{"formula": "β-gallium(III) oxide", "sg": "C2/m, No. 12", "case": "complex of a Ca-for-Ga substitution and a vacancy on the O sublattice (CaGa–VO), on the Ga site with 6 O neighbours at a mean 2.00 Å and the O site with 3 Ga neighbours at a mean 1.87 Å, net spin 1 μB at charge 0 and 0 μB at charge -1, in a metastable form at charge 0", "xc": "DD-r²SCAN", "remark": "one charge is never the lowest (negative U)", "acceptor ionization energy (0/-1) [eV]": 3.02, "transition level ε(0/-1) measured down from the CBM [eV]": 2.52}
{"formula": "cubic perovskite STO", "case": "Cd-for-Sr substitution (CdSr)", "xc": "DD-RSH-CAM", "remark": "the carriers may be the host's own; a charge may not be stable", "transition level ε(+2/0) measured from the VBM [eV]": 1.31, "transition level ε(+2/0) measured down from the CBM [eV]": 2.96}
{"formula": "2% biaxially tensile-strained free-standing ML 2H-WSe₂ containing one Ti_W defect", "xc": "hybrid DFT (HSE06)", "remark": "such values missed their lab check", "transition level ε(+1/0) measured from the VBM [eV]": -0.06, "donor ionization energy (+1/0) [eV]": 1.85, "(+1/0) transition level referenced to vacuum [eV]": -5.62, "acceptor ionization energy (0/-1) [eV]": 0.78, "transition level ε(0/-1) measured down from the CBM [eV]": 1.01, "(0/-1) transition level referenced to vacuum [eV]": -4.78}
{"formula": "tetragonal Al₂SbAs", "sg": "P-4m2, No. 115", "case": "interstitial O atom (Oᵢ), an ordered alloy", "xc": "r²SCAN+rVV10 with HSE06 band edges", "remark": "a lower state may be missing; spin-orbit coupling matters here, and is left out", "transition level ε(-1/-2) measured from the VBM [eV]": 0.91, "transition level ε(-1/-2) measured down from the CBM [eV]": 0.43}
{"formula": "interstitial O in amorphous In-Ga-Zn-O with an In:Ga:Zn atomic ratio of 3:1:2", "case": "at a site where it rests at charge 0 as a peroxide ion, with O bonded to Zn at 1.93 Å, In at 2.44 Å, and O bonded to In at 2.27 Å, In at 2.31 Å, In at 2.32 Å", "xc": "HSE06 (relaxed in HSE06)", "remark": "a learned potential made the glass; not checked against measurements, and a related check on crystals missed; one site in one model; includes a lasting rearrangement of the glass", "transition level ε(0/-2) measured from the VBM [eV]": 1.27}
{"formula": "orthorhombic tantalum(V) nitride", "case": "Pt-for-Ta substitution (PtTa), on the 8f site with 6 N neighbours at a mean 2.09 Å", "xc": "hybrid DFT (HSE06)", "remark": "spin-orbit coupling matters here, and is left out; less sure for a partly filled d or f shell", "transition level ε(+3/-1) measured from the VBM [eV]": 1.02, "transition level ε(+3/-1) measured down from the CBM [eV]": 1.25}
{"formula": "theta-aluminum oxide", "case": "vacancy on the O sublattice (VO), on the O site with 3 Al neighbours at a mean 1.83 Å, net spin 0 μB at charge +2 and 1 μB at charge +1", "xc": "hybrid DFT (HSE06)", "remark": "one charge is never the lowest (negative U)", "transition level ε(+2/+1) measured from the VBM [eV]": 3.64, "transition level ε(+2/+1) measured down from the CBM [eV]": 2.93}
{"formula": "rock-salt magnesia", "case": "Ni-for-Mg substitution (NiMg), net spin 1 μB at charge +1 and 2 μB at charge 0", "xc": "DD-r²SCAN", "transition level ε(+1/0) measured from the VBM [eV]": 1.45, "donor ionization energy (+1/0) [eV]": 7.17}
{"formula": "diamond cubic silicon", "case": "complex of Au at a substitutional site and Se at a substitutional site (AuSi–SeSi), net spin 1 μB at charge 0 and 0 μB at charge -1", "xc": "DFT (r2SCAN)", "remark": "this method missed its lab check", "acceptor ionization energy (0/-1) [eV]": 0.77, "transition level ε(0/-1) measured down from the CBM [eV]": 0.01}
{"formula": "bixbyite In2O3", "sg": "Ia-3", "case": "Zn on In's site, on the In site with 6 O neighbours at a mean 2.19 Å, net spin 2 μB at charge +1 and 1 μB at charge 0", "xc": "DFT (r2SCAN)", "remark": "the same atoms are lower as another defect; this method missed its lab check", "transition level ε(+1/0) measured from the VBM [eV]": 0.00, "donor ionization energy (+1/0) [eV]": 1.66}
{"formula": "cubic InAl₃P₄", "sg": "P-43m, No. 215", "case": "interstitial W atom (Wᵢ), an ordered alloy", "xc": "hybrid DFT (HSE06)", "remark": "a lower state may be missing; spin-orbit coupling matters here, and is left out; less sure for a partly filled d or f shell; a charge may not be stable; the host's gap may be too narrow; this method missed its lab check", "transition level ε(+3/+2) measured from the VBM [eV]": 0.22, "transition level ε(+3/+2) measured down from the CBM [eV]": 2.18}
{"formula": "Y substitution at W paired with a neighbouring H adatom, free-standing 2D 2H-WS₂", "xc": "rev-vdW-DF2", "remark": "the same atoms are lower as another defect; such values missed their lab check", "transition level ε(-1/-2) measured from the VBM [eV]": 1.80, "transition level ε(-1/-2) measured down from the CBM [eV]": 0.06, "(-1/-2) transition level referenced to vacuum [eV]": -4.13}